Computed values

Pb<sub>2</sub>SF<sub>2</sub> (space group I4/mmm) / r2SCAN+rVV10 / ρ<sub>calc</sub> 8.34 g/cm3 / cohesive energy 3.95 eV/atom
MnIn16GeAs6Se36 (space group P1) / r2SCAN+rVV10 / ρ<sub>calc</sub> 5.41 g/cm3 / ΔE vs. competing phases 44 meV/atom / cohesive energy 3.25 eV/atom
Tm<sub>2</sub>Rh<sub>3</sub>Ge (space group R-3m) / DFT-r2SCAN / ρ<sub>calc</sub> 11.62 g/cm3 / ΔE vs. competing phases -6 meV/atom / N(E<sub>F</sub>) 0.53 per eV per atom
Ca<sub>3</sub>CoO<sub>4</sub> (space group I-43m) / DFT-r2SCAN / ρ<sub>calc</sub> 4.00 g/cm3 / ΔE vs. competing phases 83 meV/atom / cohesive energy 5.42 eV/atom
TiGeSi (space group Cmcm) / DFT-r2SCAN / ρ<sub>calc</sub> 5.43 g/cm3 / cohesive energy 4.89 eV/atom / N(E<sub>F</sub>) 0.228 per eV per atom
Ag<sub>5</sub>Hg<sub>2</sub> (space group R-3m) / optB86b-vdW / ρ<sub>calc</sub> 11.80 g/cm3 / N(E<sub>F</sub>) 0.287 per eV per atom
MnSb<sub>2</sub>SiO<sub>6</sub> (space group P-1) / r2SCAN+U / ρ<sub>calc</sub> 4.30 g/cm3 / ΔE vs. competing phases 46 meV/atom
TlAlCl<sub>6</sub> (space group P2<sub>1</sub>2<sub>1</sub>2) / r2SCAN+rVV10 / ρ<sub>calc</sub> 3.17 g/cm3 / cohesive energy 3.08 eV/atom
Mg7Ge9O24 (space group P2) / DFT-r2SCAN / ρ<sub>calc</sub> 4.48 g/cm3 / ΔE vs. competing phases 50 meV/atom / cohesive energy 5.09 eV/atom
TlTa<sub>7</sub>Mo<sub>2</sub>N<sub>10</sub> (space group Pmn2<sub>1</sub>) / r2SCAN+rVV10 / ρ<sub>calc</sub> 13.01 g/cm3 / ΔE vs. competing phases 68 meV/atom / cohesive energy 7.14 eV/atom / N(E<sub>F</sub>) 0.07 per eV per atom
Hf2Ni3Si5 (space group Ibam) / DFT-r2SCAN / ρ<sub>calc</sub> 8.24 g/cm3 / ΔE vs. competing phases 81 meV/atom / cohesive energy 5.60 eV/atom / N(E<sub>F</sub>) 0.17 per eV per atom
Zr2TaC2 (space group C2/c) / DFT-r2SCAN / ρ<sub>calc</sub> 8.71 g/cm3 / ΔE vs. competing phases 48 meV/atom / cohesive energy 7.73 eV/atom / N(E<sub>F</sub>) 0.32 per eV per atom
K<sub>4</sub>Na<sub>4</sub>Mg<sub>7</sub>CdH<sub>24</sub> (space group C2/m) / DFT-r2SCAN / ρ<sub>calc</sub> 1.90 g/cm3 / cohesive energy 2.20 eV/atom
In<sub>17</sub>NbSb<sub>6</sub>S<sub>36</sub> (space group Pm) / HSEsol / ρ<sub>calc</sub> 4.71 g/cm3
Ca<sub>6</sub>MgO<sub>7</sub> (space group R-3) / DFT-r2SCAN / ρ<sub>calc</sub> 3.39 g/cm3 / ΔE vs. competing phases 49 meV/atom / cohesive energy 5.57 eV/atom
NaBa<sub>3</sub>SrSiS<sub>4</sub> (space group I-4) / DFT-r2SCAN / ρ<sub>calc</sub> 3.71 g/cm3 / ΔE vs. competing phases 44 meV/atom / cohesive energy 4.47 eV/atom
Al<sub>4</sub>Si<sub>33</sub>C<sub>36</sub> (space group P1) / r2SCANh / ρ<sub>calc</sub> 3.21 g/cm3 / ΔE vs. competing phases 53 meV/atom
KBa<sub>6</sub>SrBi<sub>3</sub>Te<sub>3</sub> (space group R3) / r2SCAN+rVV10 / ρ<sub>calc</sub> 5.70 g/cm3 / ΔE vs. competing phases 28 meV/atom / cohesive energy 3.75 eV/atom
BaTi<sub>4</sub>N<sub>4</sub> (space group P-42m) / DFT-r2SCAN / ρ<sub>calc</sub> 4.64 g/cm3 / ΔE vs. competing phases 296 meV/atom / cohesive energy 5.86 eV/atom / N(E<sub>F</sub>) 0.62 per eV per atom
CuGa<sub>5</sub>Se<sub>4</sub> (space group I-4) / r2SCAN+rVV10 / ρ<sub>calc</sub> 4.95 g/cm3 / ΔE vs. competing phases 238 meV/atom / cohesive energy 3.34 eV/atom
CaNi4Sn (space group F-43m) / DFT-r2SCAN / ρ<sub>calc</sub> 7.70 g/cm3 / ΔE vs. competing phases 97 meV/atom / cohesive energy 4.15 eV/atom / N(E<sub>F</sub>) 0.81 per eV per atom
FeAlN<sub>2</sub> (space group Pna2<sub>1</sub>) / DFT-r2SCAN / ρ<sub>calc</sub> 4.23 g/cm3 / ΔE vs. competing phases 62 meV/atom / cohesive energy 5.29 eV/atom
Hf<sub>9</sub>N<sub>10</sub>H<sub>2</sub> (space group P-1) / DFT-r2SCAN / ρ<sub>calc</sub> 12.31 g/cm3 / ΔE vs. competing phases 125 meV/atom / cohesive energy 6.85 eV/atom / N(E<sub>F</sub>) 0.19 per eV per atom
CaAlRhO4 (space group Pnma) / DFT-r2SCAN / ρ<sub>calc</sub> 5.46 g/cm3 / ΔE vs. competing phases 46 meV/atom / cohesive energy 5.66 eV/atom
Li<sub>4</sub>Sr<sub>3</sub>Si<sub>2</sub>N<sub>6</sub> (space group C2/m) / DFT-r2SCAN / ρ<sub>calc</sub> 3.76 g/cm3 / ΔE vs. competing phases 70 meV/atom / cohesive energy 4.32 eV/atom
GdY<sub>17</sub>Ga<sub>6</sub>O<sub>36</sub> (space group Cm) / DFT-r2SCAN / ρ<sub>calc</sub> 5.55 g/cm3 / ΔE vs. competing phases 2 meV/atom / cohesive energy 6.67 eV/atom
CeTh<sub>3</sub>O<sub>8</sub> (space group I-43m) / DFT-r2SCAN / ρ<sub>calc</sub> 9.30 g/cm3 / ΔE vs. competing phases 5 meV/atom / cohesive energy 7.78 eV/atom
LiNiSn (space group Pnma) / DFT-r2SCAN / ρ<sub>calc</sub> 6.05 g/cm3 / cohesive energy 3.45 eV/atom / N(E<sub>F</sub>) 0.395 per eV per atom
TiNi<sub>2</sub>Pt (space group Cmcm) / DFT-r2SCAN / ρ<sub>calc</sub> 11.81 g/cm3 / ΔE vs. competing phases -19 meV/atom / cohesive energy 5.58 eV/atom / N(E<sub>F</sub>) 0.23 per eV per atom
MgBeSe<sub>2</sub> (space group I-42d) / r2SCAN+rVV10 / ρ<sub>calc</sub> 3.76 g/cm3 / ΔE vs. competing phases 53 meV/atom / cohesive energy 3.93 eV/atom
CaPt (space group P213) / DFT-r2SCAN / ρ<sub>calc</sub> 8.99 g/cm3 / cohesive energy 4.64 eV/atom
KNb<sub>8</sub>O<sub>14</sub> (space group P6<sub>3</sub>/mmc) / DFT-r2SCAN / ρ<sub>calc</sub> 5.54 g/cm3 / ΔE vs. competing phases 112 meV/atom / cohesive energy 6.56 eV/atom / N(E<sub>F</sub>) 0.22 per eV per atom